[DFT (PBE)] Ru2Pt (Immm), (010) surface, 3.8 Å film: specific surface energy = 2.70 J/m2
[DFT (PBEsol)] Ta2NbC3(001) surface (I4/mmm), 20.2 Å film (remark: doubtful: it includes the strain energy of another functional's geometry): specific surface energy = 1.80 J/m2